We ran RPBE//rev-vdW-DF2 on the reaction Ru(C2H5)Cp(CO)2* → Ru(C2H4)Cp(CO)2* + H* on Ru(10-15) precovered with 8.9 NH per nm² (1.69 nm² cell) (remark: it binds differently on the clean surface) and found that its transition-state energy relative to that on the clean surface, both referenced to the gas phase is 1.77 eV.